LiAlB8 (space group Cmmm)
functional: PBE
formation energy per atom: 0.15 eV/atom

Y<sub>2</sub>(OH)<sub>2</sub>F<sub>4</sub>·3H<sub>2</sub>O (space group C2/m)
functional: r2SCAN+rVV10
formation energy per atom: -2.28 eV/atom

erbium orthoniobate (space group C2/c)
functional: HSE06
formation energy per atom: -3.32 eV/atom

K2CS3 (space group C2/c)
functional: r²SCAN
formation energy per atom: -0.64 eV/atom

K<sub>3</sub>BiO<sub>4</sub> (space group P2/c)
functional: PBE
formation energy per atom: -1.28 eV/atom

thallium(I) orthovanadate (space group R3m), spin-restricted
functional: r²SCAN
formation energy per atom: -1.65 eV/atom

ZrNbSb (space group I4/mmm)
functional: r²SCAN
formation energy per atom: -0.63 eV/atom

Nb5IrB2 (space group I4/mcm)
functional: PBE
formation energy per atom: -0.49 eV/atom